| formula | symmetry | case | method | proportion of conductance from surface states in the ballistic limit (weight within 5 Å of the surface exceeding 75%) [%] |
|---|---|---|---|---|
| Pd2Al3 | P-3m1 | free-standing 3.1 nm thick (0001) film, 30 atomic layers, both faces Al-terminated and cut 1.02 Å above the next Pd layer, 300 K, current along [11-20], by projection on atomic spheres | DFT (r2SCAN) | 0.0 |